Simulation summary

## aqueous oxidation of the Si-Sb bond of SiH2(OH)-SbH2 (a cluster model of antimony-doped silicon) by peracetic acid with HF, 3 additional explicit water molecules, 1 M preassociated etchant, single-step oxidation
ωB97M-V/C-PCM//B3LYP-D4 results
remark: this method missed its lab check
Gibbs energy barrier at 25 °C (largest rise from the reactants or any minimum reached first): 81.6 kJ/mol
log10 of the Eyring rate per bond in s⁻¹ (25 °C, 1 mol/L of preassociated etchant): -1.5

## Si–N bond cleavage by aqueous H2PO4⁻ in the silicon nitride cluster model SiH(OH)2-NHSiH3, 1 M etchant, 3 more waters treated explicitly, associative channel, distinct from the lowest-lying path found
PBE0-D3(BJ)/SMD//B3LYP-D4 results
remark: this method missed its lab check; rough, as a constrained structure stands in for a saddle; ωB97M-V's Si-N barriers are far below those from measured etch rates
Gibbs energy barrier at 25 °C (largest rise from the reactants or any minimum reached first): 63.1 kJ/mol

## the aqueous oxidation of the Si-Si bond of SiF3-SiF3 (a cluster model of silicon) by H2O2, 3 further explicit waters, etchant at 1 mol/L, an alternative to the lowest path found, multistep oxidation
ωB97M-V/SMD//B3LYP-D4 results
remark: this method missed its lab check
Gibbs energy barrier at 25 °C (largest rise from the reactants or any minimum reached first): 19.6 kJ/mol

## cleavage of the Y–O bond by aqueous OH⁻ in the Y(OH)F(H2O)-OY(OH)2(H2O) cluster model of Y2O3, explicit solvation by 3 extra waters, 1 molar etchant, hydrolytic mechanism
PBE0-D3(BJ)/SMD//B3LYP-D4 results
remark: this method missed its lab check; the metal has fewer neighbors than in many solids, so may react far more easily than its film; the metal may hold too few waters; ωB97M-V's barriers on metals are below measured ones; forms with a further bridge, which can be much lower, were left out
Gibbs energy barrier at 25 °C (largest rise from the reactants or any minimum reached first): 36.3 kJ/mol
log10 of the Eyring rate per bond in s⁻¹ (25 °C, 1 mol/L of etchant): 6.4

## aqueous cleavage of the Si-O bond of Si(OH)2F-OH by HO2⁻ (keeping its O-O bond), microsolvated by 3 extra waters, 1 mol/L etchant, associative route
r²SCAN-D4/SMD//B3LYP-D4 results
remark: this method missed its lab check
Gibbs energy barrier at 25 °C (largest rise from the reactants or any minimum reached first): 54.6 kJ/mol
log10 of the Eyring rate per bond in s⁻¹ (25 °C, 1 mol/L of etchant): 3.2

## the aqueous cleavage of the Hf-O bond of Hf(OH)3-OY(OH)2(H2O) (a cluster model of doped or mixed HfO2) by H2O2 (keeping its O-O bond), 3 further explicit waters, etchant at 1 mol/L, an alternative to the lowest path found, a path on which the metal first binds the new group
LC-ωPBE-D3(BJ)/SMD//B3LYP-D4 results
remark: this method missed its lab check; the metal has fewer neighbors than in many solids, so may react far more easily than its film; the metal may hold too few waters; ωB97M-V's barriers on metals are below measured ones; forms with a further bridge, which can be much lower, were left out
Gibbs energy barrier at 25 °C (largest rise from the reactants or any minimum reached first): 67.6 kJ/mol

## Si–Si bond rupture on H₂O attack in aqueous medium (silicon represented by the cluster Si(SiH3)F2–SiH3), with 1 more explicit water, in pure H2O, direct path bypassing any adduct
PBE0-D3(BJ)/SMD//B3LYP-D4 results
remark: this method missed its lab check
Gibbs energy barrier at 25 °C (largest rise from the reactants or any minimum reached first): 108.3 kJ/mol
log10 of the Eyring rate per bond in s⁻¹ (25 °C, in pure water): -6.2

## the aqueous cleavage of the Si-Cl bond of Si(SiH3)3-Cl (a cluster model of silicon after a halogen's etch) by HF, 1 further explicit water, etchant at 1 mol/L, associative path
LC-ωPBE-D3(BJ)/SMD//B3LYP-D4 results
remark: this method missed its lab check
Gibbs energy barrier at 25 °C (largest rise from the reactants or any minimum reached first): 51.8 kJ/mol
log10 of the Eyring rate per bond in s⁻¹ (25 °C, 1 mol/L of etchant): 3.7

## Si–N bond cleavage in Si(NH2)F2-N(SiH3)2 (a silicon nitride cluster model) by OH⁻ with N(CH3)4⁺ in aqueous solution, 1 M pre-complexed etchant, +3 explicit H2O, associative route, alternative to the lowest route found
ωB97M-V/SMD//B3LYP-D4 results
remark: this method missed its lab check; ωB97M-V's Si-N barriers are far below those from measured etch rates
Gibbs energy barrier at 25 °C (largest rise from the reactants or any minimum reached first): 65.1 kJ/mol

## OH⁻-induced rupture of the Si–Si bond in the model silicon cluster SiF3-SiF3 in water, 1 M etchant, 3 more waters treated explicitly, associative channel, distinct from the lowest-lying path found
LC-ωPBE-D3(BJ)/SMD//B3LYP-D4 results
remark: this method missed its lab check
Gibbs energy barrier at 25 °C (largest rise from the reactants or any minimum reached first): 55.9 kJ/mol

## the aqueous cleavage of the Si-O bond of Si(OH)3-OH by F⁻, 6 further explicit waters, etchant at 1 mol/L, an alternative to the lowest path found, associative path
ωB97M-V/C-PCM//B3LYP-D4 results
remark: this method missed its lab check
Gibbs energy barrier at 25 °C (largest rise from the reactants or any minimum reached first): 65.3 kJ/mol

## the aqueous cleavage of the Si-Si bond of Si(SiH3)3-SiH3 (a cluster model of silicon) by water (helped by NH3), 3 further explicit waters, etchant at 1 mol/L, an alternative to the lowest path found, associative path
ωB97M-V/SMD//B3LYP-D4 results
remark: this method missed its lab check
Gibbs energy barrier at 25 °C (largest rise from the reactants or any minimum reached first): 113.1 kJ/mol

## oxidation of SiH3-H at the Si-H bond by aqueous H2O2 in the presence of HF, 3 additional explicit water molecules, 1 M preassociated etchant, single-step oxidation
r²SCAN-D4/SMD//B3LYP-D4 results
remark: this method missed its lab check
Gibbs energy barrier at 25 °C (largest rise from the reactants or any minimum reached first): 98.9 kJ/mol
log10 of the Eyring rate per bond in s⁻¹ (25 °C, 1 mol/L of preassociated etchant): -4.5

## the aqueous cleavage of the Si-O bond of SiF3-OSi(OH)3 (a cluster model of SiO2) by F⁻, 2 further explicit waters, etchant at 1 mol/L, associative path
LC-ωPBE-D3(BJ)/SMD//B3LYP-D4 results
remark: this method missed its lab check
Gibbs energy barrier at 25 °C (largest rise from the reactants or any minimum reached first): 43.1 kJ/mol
log10 of the Eyring rate per bond in s⁻¹ (25 °C, 1 mol/L of etchant): 5.2

## H3PO4 attack on a Si(OH)3-OSiH3 cluster representing SiO2 with Si–O bond rupture in aqueous medium, microsolvated by 4 extra waters, 1 mol/L etchant, associative route
r²SCAN-D4/SMD//B3LYP-D4 results
remark: this method missed its lab check
Gibbs energy barrier at 25 °C (largest rise from the reactants or any minimum reached first): 56.9 kJ/mol
log10 of the Eyring rate per bond in s⁻¹ (25 °C, 1 mol/L of etchant): 2.8

## Si–Si bond rupture on H₂O attack in aqueous medium (silicon represented by the cluster SiH2(SiH3)–SiH3), pure water, 6 explicit water molecules added, associative alternative to the lowest pathway identified
r²SCAN-D4/SMD//B3LYP-D4 results
remark: this method missed its lab check
Gibbs energy barrier at 25 °C (largest rise from the reactants or any minimum reached first): 118.2 kJ/mol

## aqueous Ge(OH)-OGeOH + HF + H3O⁺ reaction (Ge–O cleavage, GeO cluster model), 3 extra explicit H2O, [preassociated etchant] = 1 M, associative mechanism
LC-ωPBE-D3(BJ)/SMD//B3LYP-D4 results
remark: this method missed its lab check
Gibbs energy barrier at 25 °C (largest rise from the reactants or any minimum reached first): 26.2 kJ/mol
log10 of the Eyring rate per bond in s⁻¹ (25 °C, 1 mol/L of preassociated etchant): 8.2

## Si–H bond cleavage in SiH(OH)2-H by HF in aqueous solution, microsolvated by 3 extra waters, 1 mol/L etchant, associative route
r²SCAN-D4/SMD//B3LYP-D4 results
remark: this method missed its lab check
Gibbs energy barrier at 25 °C (largest rise from the reactants or any minimum reached first): 45.9 kJ/mol
log10 of the Eyring rate per bond in s⁻¹ (25 °C, 1 mol/L of etchant): 4.8

## NH3-assisted aqueous hydrolysis of the Si-O bond in Si(OH)2-O of the strained-SiO2 ring model Si(OH)2O(SiH2O), 1 M etchant, 3 more waters treated explicitly, associative channel, distinct from the lowest-lying path found
r²SCAN-D4/SMD//B3LYP-D4 results
remark: this method missed its lab check
Gibbs energy barrier at 25 °C (largest rise from the reactants or any minimum reached first): 14.7 kJ/mol

## the aqueous cleavage of the Si-N bond of Si(NH2)2(OH)-N(SiH3)2 (a cluster model of silicon nitride) by water (helped by NH3), 3 further explicit waters, etchant at 1 mol/L, an alternative to the lowest path found, associative path
ωB97M-V/C-PCM//B3LYP-D4 results
remark: this method missed its lab check; ωB97M-V's Si-N barriers are far below those from measured etch rates
Gibbs energy barrier at 25 °C (largest rise from the reactants or any minimum reached first): 92.4 kJ/mol

## the aqueous oxidation of the Si-Si bond of SiH2(SiH3)-SiH3 (a cluster model of silicon) by H2O2, 4 further explicit waters, etchant at 1 mol/L, an alternative to the lowest path found, multistep oxidation
ωB97M-V/C-PCM//B3LYP-D4 results
remark: this method missed its lab check; a structure keeps a stray imaginary mode
Gibbs energy barrier at 25 °C (largest rise from the reactants or any minimum reached first): 135.8 kJ/mol

## aqueous-phase water attack that cleaves the Si-O bond of a low-k carbon-doped oxide model (the Si(CH3)(OH)2-OSiH3 cluster), microsolvated by 6 additional waters, in pure water, direct adduct-free channel, not the lowest channel located
r²SCAN-D4/SMD//B3LYP-D4 results
remark: this method missed its lab check
Gibbs energy barrier at 25 °C (largest rise from the reactants or any minimum reached first): 92.8 kJ/mol

## splitting of Si(OH)2F-OH at its Si-O bond by H2PO4⁻ dissolved in water, microsolvated by 3 extra waters, 1 mol/L etchant, associative route
LC-ωPBE-D3(BJ)/SMD//B3LYP-D4 results
remark: this method missed its lab check
Gibbs energy barrier at 25 °C (largest rise from the reactants or any minimum reached first): 27.1 kJ/mol
log10 of the Eyring rate per bond in s⁻¹ (25 °C, 1 mol/L of etchant): 8.0

## Ge–O bond cleavage in Ge(OH)3-OSiH3 (a cluster model of SiGe oxide) by aqueous HF2⁻, 1 extra explicit H2O, 1 M etchant, associative mechanism
PBE0-D3(BJ)/SMD//B3LYP-D4 results
remark: this method missed its lab check; with so few waters the barrier may be far off
Gibbs energy barrier at 25 °C (largest rise from the reactants or any minimum reached first): 27.3 kJ/mol
log10 of the Eyring rate per bond in s⁻¹ (25 °C, 1 mol/L of etchant): 8.0

## solution-phase oxidation of the Si-Si linkage of SiH3-SiH3 (a molecular cluster representing silicon) by HO2⁻ in water, 1 extra explicit H2O, 1 M etchant, multistep oxidation
DLPNO-CCSD(T)/CBS//B3LYP-D4 plus ωB97M-V/SMD solvation results
remark: this method missed its lab check; with so few waters the barrier may be far off
Gibbs energy barrier at 25 °C (largest rise from the reactants or any minimum reached first): 30.8 kJ/mol
log10 of the Eyring rate per bond in s⁻¹ (25 °C, 1 mol/L of etchant): 7.4

## HF2⁻/NH4⁺-driven aqueous cleavage of the Si-O bond in the SiO_xN_y model cluster Si(NH2)2(OH)-OSiH3, 3 extra explicit H2O, [preassociated etchant] = 1 M, associative mechanism
ωB97M-V/SMD//B3LYP-D4 results
remark: this method missed its lab check; probably overstates the barrier, as another protonated group would leave first
Gibbs energy barrier at 25 °C (largest rise from the reactants or any minimum reached first): 89.1 kJ/mol
log10 of the Eyring rate per bond in s⁻¹ (25 °C, 1 mol/L of preassociated etchant): -2.8

## the aqueous cleavage of the Ti-O bond of Ti(OH)3-OTi(OH)3 (a cluster model of TiO2) by OH⁻, no further explicit waters, etchant at 1 mol/L, hydrolysis
ωB97M-V/SMD//B3LYP-D4 results
remark: this method missed its lab check; the metal has fewer neighbors than in many solids, so may react far more easily than its film; the metal may hold too few waters; with so few waters the barrier may be far off; ωB97M-V's barriers on metals are below measured ones; forms with a further bridge, which can be much lower, were left out
Gibbs energy barrier at 25 °C (largest rise from the reactants or any minimum reached first): 31.2 kJ/mol
log10 of the Eyring rate per bond in s⁻¹ (25 °C, 1 mol/L of etchant): 7.3

## aqueous-phase reaction in which the HO2⁻ anion oxidizes the Si-H bond of a Si(SiH3)3-H cluster used to model silicon, with 2 extra water molecules treated explicitly, 1 mol L⁻¹ etchant, oxidation via a multistep mechanism
LC-ωPBE-D3(BJ)/SMD//B3LYP-D4 results
remark: this method missed its lab check
Gibbs energy barrier at 25 °C (largest rise from the reactants or any minimum reached first): 127.2 kJ/mol
log10 of the Eyring rate per bond in s⁻¹ (25 °C, 1 mol/L of etchant): -9.5

## oxidation of the Ge–Si bond in the SiGe cluster model GeH(GeH3)(SiH3)-SiH3 by H2O2 in aqueous solution, 3 extra explicit H2O, [etchant] = 1 M, multistep oxidation, not the lowest path found
r²SCAN-D4/SMD//B3LYP-D4 results
remark: this method missed its lab check; ωB97M-V's barriers for Ge and SiGe are far above those from measured etch rates
Gibbs energy barrier at 25 °C (largest rise from the reactants or any minimum reached first): 88.4 kJ/mol

## the aqueous cleavage of the Si-O bond of Si(OH)3-OB(OH)3⁻ (a cluster model of borosilicate glass) by HF with H3PO4, 3 further explicit waters, etchant at 1 mol/L, its parts already together, an alternative to the lowest path found, associative path
PBE0-D3(BJ)/SMD//B3LYP-D4 results
remark: this method missed its lab check
Gibbs energy barrier at 25 °C (largest rise from the reactants or any minimum reached first): 63.8 kJ/mol

## the aqueous cleavage of the Sc-N bond of ScCl2(H2O)-NHSc(OH)2(H2O) (a cluster model of ScN) by H3PO4, 3 further explicit waters, etchant at 1 mol/L, an alternative to the lowest path found, a path on which the metal first binds the new group
ωB97M-V/C-PCM//B3LYP-D4 results
remark: this method missed its lab check; the metal has fewer neighbors than in many solids, so may react far more easily than its film; the metal may hold too few waters; ωB97M-V's barriers on metals are below measured ones; forms with a further bridge, which can be much lower, were left out
Gibbs energy barrier at 25 °C (largest rise from the reactants or any minimum reached first): 79.4 kJ/mol

## cleavage of the Si–O bond in Si(OH)F2-OH by HF in combination with H3PO4, in aqueous solution, 3 extra explicit H2O, [preassociated etchant] = 1 M, associative mechanism
r²SCAN-D4/SMD//B3LYP-D4 results
remark: this method missed its lab check
Gibbs energy barrier at 25 °C (largest rise from the reactants or any minimum reached first): 25.4 kJ/mol
log10 of the Eyring rate per bond in s⁻¹ (25 °C, 1 mol/L of preassociated etchant): 8.3